## tetragonal Y5Zn2Bi (#140)
r2SCAN results
mean Bader charge (Y): 1.32 e
mean Bader charge (Zn): -2.11 e
mean Bader charge (Bi): -2.09 e

## tetragonal Ti2Co2Ag (#127)
r2SCAN results
mean Bader charge (Ti): 1.33 e
mean Bader charge (Co): -1.07 e
mean Bader charge (Ag): -0.52 e

## NaSr2CrF8 (P21/c)
r2SCAN+U results
mean Bader charge (Na): 0.91 e
mean Bader charge (Sr): 1.73 e
mean Bader charge (Cr): 2.05 e
mean Bader charge (F): -0.80 e

## C6H10N3O6PZn (P-1)
r2SCAN+rVV10 results
mean Bader charge (Zn): 1.36 e
mean Bader charge (C): 0.67 e
mean Bader charge (P): 3.88 e
mean Bader charge (O): -1.44 e
mean Bader charge (N): -1.28 e
mean Bader charge (H): 0.32 e

## tetragonal LaPtInGa2 (#129)
r2SCAN results
mean Bader charge (La): 1.59 e
mean Bader charge (Pt): -1.53 e
mean Bader charge (In): -0.18 e
mean Bader charge (Ga): 0.06 e

## rhombohedral PdTi3Te6 (#148)
r2SCAN results
mean Bader charge (Pd): -0.09 e
mean Bader charge (Ti): 1.46 e
mean Bader charge (Te): -0.71 e

## tetragonal Cr2Pt9Ga (#123)
r2SCAN results
mean Bader charge (Cr): 1.19 e
mean Bader charge (Pt): -0.38 e
mean Bader charge (Ga): 0.99 e

## trigonal K3Ti2TaO8 (#164)
r2SCAN results
mean Bader charge (K): 0.86 e
mean Bader charge (Ti): 2.19 e
mean Bader charge (Ta): 3.06 e
mean Bader charge (O): -1.25 e

## 1:2 ordered perovskite barium calcium niobate
r2SCAN results
mean Bader charge (Ba): 1.60 e
mean Bader charge (Ca): 1.57 e
mean Bader charge (Nb): 2.83 e
mean Bader charge (O): -1.33 e

## cubic CuAgSb (#216)
r2SCAN results
mean Bader charge (Cu): 0.00 e
mean Bader charge (Ag): 0.01 e
mean Bader charge (Sb): 0.00 e

## tetragonal Co2MnAl (#123)
r2SCAN results
mean Bader charge (Co): -1.21 e
mean Bader charge (Mn): 0.44 e
mean Bader charge (Al): 1.98 e

## monoclinic Rb2K2OsO4 (#12)
r2SCAN results
mean Bader charge (Rb): 0.82 e
mean Bader charge (K): 0.82 e
mean Bader charge (Os): 1.54 e
mean Bader charge (O): -1.21 e

## orthorhombic HoRuGe (#62)
r2SCAN results
mean Bader charge (Ho): 1.53 e
mean Bader charge (Ru): -1.00 e
mean Bader charge (Ge): -0.52 e

## rhombohedral Sc4Ru2ZnSn (#166)
r2SCAN results
mean Bader charge (Sc): 1.48 e
mean Bader charge (Ru): -1.90 e
mean Bader charge (Zn): -0.92 e
mean Bader charge (Sn): -1.22 e

## C4H2Ag2O4 (P21/c)
r2SCAN+rVV10 results
mean Bader charge (Ag): 0.69 e
mean Bader charge (H): 0.12 e
mean Bader charge (C): 0.82 e
mean Bader charge (O): -1.23 e

## tetragonal Ca2PtIn8 (#123)
r2SCAN results
mean Bader charge (Ca): 1.29 e
mean Bader charge (Pt): -1.35 e
mean Bader charge (In): -0.15 e